{"formula": "tetragonal Mg2Rh2Al", "sg": "P4/mbm", "xc": "r²SCAN+rVV10", "density of states within about 0.4 eV of the Fermi level [states/eV per atom]": 0.247}
{"formula": "tetragonal Mg2MoPd9", "sg": "P4/mmm", "case": "neutral V_Mo center, supercell of 48 atoms", "xc": "DFT (PBEsol)", "density of states within about 0.4 eV of the Fermi level [states/eV per atom]": 0.855}